berdesinskiite (TiV2O5): theory against experiment

### Density
| source | value | notes |
|---|---|---|
| r2SCAN meta-GGA | 4.59 g/cm³ | calculated |
| DFT (PBE) | 4.53 g/cm³ | calculated |
| r2SCAN+U | 4.54 g/cm³ | calculated |
| experiment | 4.536 g/cm³ | berdesinskiite, from X-ray cell |